First-principles data

compound & space group & method & result \\
\hline
monoclinic CaHAsO$_4$·2H$_2$O & Cc, monoclinic & r2SCAN+rVV10 & average frequency weighted by the Ca partial VDOS 216 cm^-1; average frequency weighted by the H partial VDOS 1671 cm^-1; average frequency weighted by the As partial VDOS 322 cm^-1; average frequency weighted by the O partial VDOS 424 cm^-1 \\
tetragonal Ag$_2$MnGeTe$_4$ & I$\bar{4}$2m, tetragonal & r2SCAN+rVV10 & average frequency weighted by the Ag partial VDOS 83 cm^-1; average frequency weighted by the Mn partial VDOS 146 cm^-1; average frequency weighted by the Ge partial VDOS 173 cm^-1; average frequency weighted by the Te partial VDOS 106 cm^-1 \\